Simulation summary

r2SCAN with HSE06 band edges run on BaMg3(CO3)4 (space group R32), Nd on Ba's site, in the growth that favours it most (remark: further charges may be stable) finished: defect formation energy E^f for a mid-gap Fermi level = 0.21 eV
r2SCAN meta-GGA run on YMg4Au2 (space group P4_2/mnm, No. 136), 197Au Mössbauer spectroscopy finished: gold quadrupole splitting Δ = 0.66 mm/s, electric field gradient V_zz at Au = 5.85 ×10²¹ V/m², asymmetry parameter of the electric field gradient at Au = 0.66
HSE06 with spin–orbit coupling run on beta-ditin pyrophosphate, electrons as charge carriers finished: Seebeck coefficient (1e+21 cm⁻³ doping, 300 K) = 4 μV K⁻¹
r2SCAN+rVV10 run on P-62m TaN(11-20) on P42/mnm MnO2(100) finished: interfacial dipole = -1.89 eV
r2SCAN with HSE06 band edges run on Sr2ZrO4 (space group Pbam, No. 55), Nb incorporated on the Zr sublattice (Nb_Zr), in the growth that favours it most finished: defect formation energy E^f for a mid-gap Fermi level = -0.99 eV
r2SCAN meta-GGA run on La2Pd3Ge5 (space group Ibam, No. 72) finished: lowest plasmon frequency = 13.87 eV
r2SCAN with spin–orbit coupling run on Ta2FeCoRh2Zn2 (space group P-4m2, No. 115) finished: magnetic anisotropy energy density = -1.60 MJ/m³, magnetocrystalline anisotropy energy = -0.55 meV per magnetic atom
r2SCAN with spin–orbit coupling run on CrRu3Ga2 (space group P4/mmm, No. 123) finished: orbital moment per Cr atom (M ∥ c) = 0.012 Bohr magnetons, Cr orbital moment for magnetization along the a axis = 0.006 Bohr magnetons
r2SCAN meta-GGA run on ScMnGa4 (space group Pmma, No. 51) finished: electronic density of states at the Fermi level N(E_F) = 0.38 per eV per atom
HSE06 with spin–orbit coupling run on interface of Ge0.9375Si0.0625 with Ga0.625In0.375P, strained to AlAs0.5P0.5 (110) (remark: this method failed a lab check: barrier for electrons) finished: conduction band offset E_c(second layer) − E_c(first layer) = 0.423 eV
r2SCAN with spin–orbit coupling run on SrInAs (space group Pnma, No. 62), mobile holes (h⁺) (remark: The undoped crystal's own electrons and holes change the coefficient by 10 μV/K or more up to 10²⁰ per cm³ at 300 K, up to 10²⁰ at 600 K and up to 10²⁰ at 900 K, and the second set's often at heavier doping and lower temperature too. Those values, of which some even have their sign reversed, hang on the overlap, and on giving electrons and holes the same relaxation time. r2SCAN can close a real gap. HSE06 gives these bands no gap) finished: Seebeck coefficient (1e+19 cm⁻³ doping, 900 K) = -1 μV K⁻¹
r2SCAN meta-GGA run on LaScHfIr2 (space group I-4m2, No. 119), 193Ir Mössbauer spectroscopy finished: iridium quadrupole splitting Δ = -4.34 mm/s, electric field gradient V_zz at Ir = -28.1 ×10²¹ V/m², asymmetry parameter of the electric field gradient at Ir = 0.09
r2SCAN meta-GGA run on CeGeOS2 (space group P2_1/m, No. 11) finished: size of the O NMR quadrupolar coupling C_Q = 0.465 MHz, position of the highest-frequency peak in the oxygen NQR spectrum = 0.129 MHz
r2SCAN+rVV10 run on AgCuSb2Se4 (space group C2, No. 5) finished: RMS atomic displacement (Ag, a axis, 298 K) = 0.153 Å, r.m.s. amplitude of vibration of silver parallel to the b axis at 298 K = 0.210 Å, √⟨u_c²⟩ of Ag at 298 K = 0.130 Å, RMS atomic displacement (Cu, a axis, 298 K) = 0.130 Å, r.m.s. amplitude of vibration of copper parallel to the b axis at 298 K = 0.163 Å, √⟨u_c²⟩ of Cu at 298 K = 0.139 Å
r2SCAN meta-GGA run on LaC2IO6 (space group C2/c, No. 15), at 300 K finished: heat-carrier mean free path (median) = 18 nm, τ_median of heat-conducting phonons = 6.4 ps
HSE06 hybrid DFT run on K2ErBiTe4 (space group P2/m, No. 10) (remark: 4f levels left out) finished: calculated band gap with SOC = 1.51 eV, calculated direct gap E_g,dir with spin-orbit coupling included = 1.53 eV
r2SCAN+rVV10 with HSE06 band edges run on Mo2C(010) (Pbcn)/BaSi2O5(100) (Pnma) contact (remark: this method failed a lab check: a barrier's change between two metals on one substrate) finished: n-SBH = 1.07 eV, p-SBH = 5.60 eV
r2SCAN meta-GGA run on Y5Os4Ge10 (space group P4/mbm, No. 127) finished: electric field gradient V_zz at Os = -9.32 ×10²¹ V/m², asymmetry parameter of the electric field gradient at Os = 0.85, size of the Os NMR quadrupolar coupling C_Q = 194 MHz, position of the highest-frequency peak in the osmium NQR spectrum = 108 MHz
r2SCAN meta-GGA run on CaAu2Ga (space group P6_3/mmc, No. 194), 197Au Mössbauer spectroscopy finished: gold quadrupole splitting Δ = 0.33 mm/s, electric field gradient V_zz at Au = 3.11 ×10²¹ V/m², asymmetry parameter of the electric field gradient at Au = 0.00
r2SCAN+U+rVV10 run on TlCaFe2Br8 (space group P1, No. 1) finished: effective electron mass at 3° to the a direction = 33 m_0, electron effective mass at 3° from the normal to the ac plane = 46 m_0
r2SCAN with spin–orbit coupling run on Zr2Ni9Zn (space group P4/mmm) finished: magnetic anisotropy energy density = 0.068 MJ/m³, magnetocrystalline anisotropy energy = 0.063 meV per magnetic atom
HSE06 with spin–orbit coupling run on Bi2Se2S (space group R-3m), holes finished: Seebeck coefficient (1e+18 cm⁻³ doping, 900 K) = -29 μV K⁻¹
r2SCAN with spin–orbit coupling run on Ni9InAl2 (space group P4/mmm, No. 123) finished: magnetic anisotropy energy density = 0.030 MJ/m³, magnetocrystalline anisotropy energy = 0.0029 meV per magnetic atom
r2SCAN+rVV10 with HSE06 band edges run on single-layer PbI2 supported on TiC(100) (remark: this method failed a lab check: a barrier's change between two contacts, against spectra) finished: n-SBH = 0.203 eV
r2SCAN meta-GGA run on Y2PtAgGa4 (space group Amm2) finished: electric field gradient V_zz at Pt = 10.3 ×10²¹ V/m², asymmetry parameter of the electric field gradient at Pt = 0.47, asymmetry parameter of the electric field gradient at Ag = 0.20
r2SCAN meta-GGA run on Ba3RuO7 (space group P4/mbm), (001) surface, ending in half a plane of O over BaRuO2 finished: work function Φ = 5.56 eV
r2SCAN+rVV10 run on TiNBr/Bi2Te2Se bilayer (remark: unreliable, as it has next to no gap) finished: interfacial dipole = -0.011 eV
r2SCAN+rVV10 run on TaAs(001) (I4_1md) on top of Sr3BiN(100) (Pm-3m) finished: minimum interfacial distance = 1.86 Å
r2SCAN meta-GGA run on Sc3IrGa2Al3 (space group P-62m, No. 189) finished: size of the Ir NMR quadrupolar coupling C_Q = 183 MHz, position of the highest-frequency peak in the iridium NQR spectrum = 91.7 MHz
HSE06 with spin–orbit coupling run on BiSb3Te6 (space group R3m, No. 160), electrons as charge carriers finished: maximum power factor per unit relaxation time (PF/τ) at 900 K = 27 ×10¹⁰ W/(m K² s)
r2SCAN meta-GGA run on CrNi4 (space group Immm, No. 71) finished: magnetization = 0.47 T, spin polarization ratio at the Fermi level = -50 %
r2SCAN meta-GGA run on Ca3Ga2Si3O12 garnet, at 600 K finished: heat-carrier mean free path (median) = 25 nm, v_median of heat-carrying phonons = 4.5 km s⁻¹, τ_median of heat-conducting phonons = 5.5 ps